With r2SCAN+rVV10, we obtain for the reaction Hf(NO3)4 → HfN4O12* (with its ring open) at a full inhibitor layer of acetylacetone (enol) (bound by Hacac → C5H7O2* + ½ H2; 2.7 per nm²) on bare Cu(111) (1.48 nm² cell) (remark: not checked against measurements; the inhibitors move aside, over an unknown barrier) an apparent barrier (transition state vs. separated reactants) of -1.76 eV, a surface reaction barrier starting from the adsorbed state of 0.11 eV and an adsorbed-product state energy with respect to the isolated reactants of -3.48 eV. Calculations on the reaction N-H* + Hf(MeCp)2Me(OMe) → N-Hf(MeCp)2Me* + MeOH (Hf(MeCp)2Me(OMe) = methoxo(methyl)bis(methylcyclopentadienyl)hafnium) at a full inhibitor layer of acetic acid (bound by AcOH + NH2* → C2H3O2* + NH3; 4.3 per nm²), less one molecule per cell, on non-crystalline Si3N4 with 4.3 surface NH2 and 4.3 surface NH per square nanometer (1.16 nm² cell) with optB88-vdW//r2SCAN+rVV10 (remark: not checked against measurements; a spectator ligand has slipped on or left its metal; its edge-sharing tetrahedra may be unusually reactive; one patch of a glass that a learned potential made; the slab has a lower form) yield an apparent barrier (transition state vs. separated reactants) of 1.13 eV, a surface reaction barrier starting from the adsorbed state of 2.47 eV, an inhibitor-induced shift in transition-state energy (inhibited minus uninhibited surface, each at its best site) of 1.37 eV, an adsorbed-product state energy with respect to the isolated reactants of 0.82 eV and a ΔE_r for non-interacting reactants going to non-interacting products of 1.26 eV. With optB88-vdW//r2SCAN+rVV10, we obtain for the reaction O-[C3H9Si]* + CoCp2 → O-Co(C5H5)* + [C3H9Si]C5H5 (CoCp2 = bis(cyclopentadienyl)cobalt) at a full inhibitor layer of (dimethylamino)trimethylsilane (bound by SiMe3(NMe2) + H* → SiC3H9* + C2H7N; 0.7 per nm²) on methylated amorphous SiO2 (a model of SiOCH), with 2.8 Si-CH3 and 1.4 OH per nm² (1.45 nm² cell) (remark: not checked against measurements; a higher saddle may lie on the way; from a constrained structure, not a true saddle; one patch of a glass that a learned potential made; the slab may have a lower form) an apparent barrier (transition state vs. separated reactants) of 1.98 eV and a surface reaction barrier starting from the adsorbed state of 2.75 eV. Calculations on the reaction HfCp(NMe2)3 → C11H22HfN3* + H* (by C-H scission; HfCp(NMe2)3 = (cyclopentadienyl)tris(dimethylamido)hafnium) at a full inhibitor layer of isopropanol (bound by iPrOH → C3H7O* + ½ H2; 3.8 per nm²) on bare Ru(0001) surface (1.57 nm² cell) with rev-vdW-DF2//r2SCAN+rVV10 (remark: not checked against measurements; the inhibitors move aside, over an unknown barrier) yield an apparent barrier (transition state vs. separated reactants) of 0.84 eV, a surface reaction barrier starting from the adsorbed state of 1.38 eV, an inhibitor-induced shift in transition-state energy (inhibited minus uninhibited surface, each at its best site) of 3.17 eV and an adsorbed-product state energy with respect to the isolated reactants of 0.17 eV. With rev-vdW-DF2//r2SCAN+rVV10, we obtain for the reaction O-H* + AlMe2(OiPr) → O-AlMe2* + iPrOH (AlMe2(OiPr) = isopropoxodimethylaluminium) at a full inhibitor layer of aniline (bound by aniline + OH* → C6H6N* + H2O; 4.5 per nm²), less one molecule per cell, on amorphous Al2O3 surface bearing 7.2 OH groups per nm² (1.11 nm² cell) (remark: not checked against measurements; an unconfirmed saddle; one patch of a glass that a learned potential made; the slab has a lower form) an apparent barrier (transition state vs. separated reactants) of 0.03 eV, a surface reaction barrier starting from the adsorbed state of 0.85 eV and an inhibitor-induced shift in transition-state energy (inhibited minus uninhibited surface, each at its best site) of 2.18 eV. Calculations on the reaction MoCl5 → MoCl4* + Cl* at a full inhibitor layer of trimethoxy(propyl)silane (bound by Si(nPr)(OMe)3 → SiC5H13O2* + CH2O* + ½ H2; 2.0 per nm²) on bare W(110) surface (1.48 nm² cell) with r2SCAN+rVV10 (remark: not checked against measurements; an unconfirmed saddle; the reference layer relaxed to a lower form) yield an apparent barrier (transition state vs. separated reactants) of -1.84 eV, a surface reaction barrier starting from the adsorbed state of 0.72 eV and an inhibitor-induced shift in transition-state energy (inhibited minus uninhibited surface, each at its best site) of 4.92 eV. Calculations on the reaction [CHO2]* + HfCp(NMe2)3 → NMe2* + [CHO2]Hf(C5H5)(NMe2)2* (HfCp(NMe2)3 = (cyclopentadienyl)tris(dimethylamido)hafnium) at a full inhibitor layer of HCOOH (bound by HCOOH + OH* → CHO2* + H2O; 6.7 per nm²), less one molecule per cell, on amorphous HfO2 surface bearing 6.7 OH groups per nm² (1.19 nm² cell) with ωB97M-V//r2SCAN+rVV10 (remark: not checked against measurements; from a constrained structure, not a true saddle; one patch of a glass that a learned potential made; the top may be a constrained point on the way into the layer) yield an apparent barrier (transition state vs. separated reactants) of -0.62 eV.